DFT results

[r²SCAN molecular dynamics] SiO2 α-cristobalite (101) with 4.9 Q3 silanols per nm², subsequently modified by adding 4.9 HCl per nm², recoil ejection of HCl from the surface, HCl given 0.6858 eV along the outward surface normal as one unit, without covalent bonds to the substrate, H 0.34 Å beneath the top atom, 1.63 nm² cell, T = 0 K, one MD run: greatest force pulling the HCl back = 0.26 eV/Å, rise of the HCl at the greatest force = 0.58 Å, angle of its flight from the normal (as the HCl comes clear) = 38 degrees, kinetic energy of its lateral motion (as the HCl comes clear) = 0.08 eV, kinetic energy of its rotation and vibration (as the HCl comes clear) = 0.00 eV, kinetic energy of the slab (as the HCl comes clear) = 0.07 eV